First-principles data

Q: What does DFT-PBEsol give for tetragonal Al5 Fe4 Ni1 (P4/mmm)?
A: The a-axis lattice constant is 2.856 angstrom, the lattice parameter c is 14.14 angstrom, the crystallographic density Dx is 6.005 g/cm^3, the average nearest-neighbor distance is 2.455 angstrom and the shortest interatomic distance d_min is 2.435 angstrom.

Task: estimate the PET-OMat-S (machine-learned potential) result for the point defect Sc_Y× in orthorhombic Ge2 Sc1 Y1 (Pmc2_1) (pure-element reservoirs, 32-atom supercell).
Answer: defect formation enthalpy ΔHf 0.15 eV

Task: estimate the DFT-PBEsol result for the (010) surface of Sr2CeO4 (Pbam) (5.1 Å film).
Answer: E_vac − E_VBM 4.21 eV

Task: estimate the DFT-PBEsol result for MnCo5 (P4/mmm) (remark: doubtful).
Answer: lowest Γ-point phonon frequency excluding acoustic modes (imaginary reported as negative) 126.9 cm-1

Task: estimate the DFT-PBEsol result for a tetragonal calcium silicon nitride(110) slab (I-42d) (7.4 Å thick film).
Answer: surface energy σ 1.58 J/m^2

Task: estimate the GAM result for an orthorhombic Al5 Ni3 Ru2(100) slab (Cmmm) (8.1 Å thick film).
Answer: WF 4.71 eV

Task: estimate the DFT-PBEsol result for orthorhombic Mg3 O2 S3 Se1 Te2 Zn5 (Pmm2) (remark: doubtful: the cell and its end members may not have kept one structure).
Answer: mixing energy relative to Zn8S3O2SeTe2 and Mg8S3O2SeTe2 in the Pmm2 structure -27.38 meV atom⁻¹

Q: What does vdW-DF-C09 give for a neutral Zn vacancy (next to 1 Se and 3 Te) in HgZn2Se2Te (P3m1) (24-atom cell, from the pure elements) (remark: doubtful: it includes the strain energy of another functional's geometry)?
A: The defect formation enthalpy ΔHf is 1.88 eV.

Task: estimate the r2SCAN+SOC result for TaOsSb (F-43m) (remark: doubtful: it includes the strain energy of another functional's geometry).
Answer: ΔHf -0.34 eV/atom

Q: What does PBEsol+DMFT give for a hexagonal As3 Ba1 Mn3(0001) slab (P6_3/m) (6.1 Å thick film)?
A: The calculated bandgap is 0.00 eV.

Q: What does DFT-HSE06 give for orthorhombic zinc tin phosphide (Fdd2)?
A: The hole eff. mass (directional harmonic avg.) is 0.201 m_0.

Q: What does DFT-r2SCAN give for the point defect In_Sn in tetragonal Cu2 Mg1 Sn1 Te4 (I-42m) (substituted fraction x = 1/4)?
A: The a-axis lattice constant is 6.204 angstrom, the lattice parameter c is 12.44 angstrom, the average distance from the dopant site to its 4 nearest neighbors is 2.802 angstrom and the atomic volume change ΔΩ/Ω0 is -0.208 %.

Q: What does DFT-r2SCAN give for tetragonal Ni2 Pt1 Zr5 (P-4m2)?
A: The cell volume per atom is 18.2 Å³/atom.

Task: estimate the PET-OMat-S (machine-learned potential) result for the point defect Mo_Ta× in hexagonal Mo1 Nb1 Se8 Ta2 (P-6m2) (pure-element reservoirs, 36-atom supercell) (remark: doubtful: it includes the strain energy of another functional's geometry).
Answer: defect formation enthalpy ΔHf 0.38 eV

Task: estimate the DFT-HSE06 result for triclinic Ag3 Al4 Zn4 (P-1).
Answer: calculated bandgap 0.00 eV

Task: estimate the rev-vdW-DF2 result for the point defect v_Ti× (site 2 of 2) in orthorhombic Ge8 Nb1 Ti3 (C222) (cell size N_atoms = 24).
Answer: density of states within about 0.4 eV of the Fermi energy 0.432 states/eV per atom

Task: estimate the PBEsol+D3 result for the point defect v_Ag× in monoclinic Ag1 Cs1 Rb1 Sb1 (P2_1/m) (cell size N_atoms = 32).
Answer: calculated maximum bandgap in the neighbourhood of the Fermi energy 0.941 eV and calculated ε(lowest unoccupied) − ε(highest occupied) 0.000 eV

Task: estimate the DFT-PBEsol result for a tetragonal Ge2 Ru3 V1(101) slab (P4/mmm) (11.3 Å thick film).
Answer: surface energy σ 2.26 J/m^2

Q: What does MACE-MPA-0 (machine-learned potential) give for the point defect Cd_Al in tetragonal Al1 B2 Fe2 (P4/mbm) (substituted fraction x = 1/6)?
A: The energy of substitution is 3.17 eV.

Q: What does MACE-MPA-0 (machine-learned potential) give for a rhombohedral Co2 Cu1 Sc4(0001) slab (R-3m) (7.0 Å thick film)?
A: The surface energy σ is 1.09 J/m^2.

Q: What does HSE06+D3(BJ) give for a 2D sheet of monoclinic Mo1 Se6 Ta1 W1 (Cm) (2 monolayers)?
A: The WF is 5.55 eV.

Q: What does SG4 give for the (010) surface of Ti2NiAs (P21/m) (7.1 Å film)?
A: The density of states within about 0.2 eV of the Fermi energy is 1.120 states/eV per atom.

Q: What does DFT-PBEsol give for tetragonal Zn3 Zr2 (P4/mbm) (remark: doubtful: the cell is unstable against strain in DFT)?
A: The elastic modulus C11 is 103.2 GPa, the elastic modulus C12 is 153.3 GPa, the elastic modulus C13 is 90.17 GPa, the elastic modulus C33 is 171.3 GPa and the elastic modulus C44 is 93.77 GPa.

Q: What does DFT-r2SCAN give for the point defect Sn_Ge (9-fold site) in hexagonal Ba1 Ge4 Pd6 (P-6m2) (substituted fraction x = 1/12)?
A: The a-axis lattice constant is 7.300 angstrom, the lattice parameter c is 4.190 angstrom, the average distance from the dopant site to its 9 nearest neighbors is 2.715 angstrom and the atomic volume change ΔΩ/Ω0 is 1.530 %.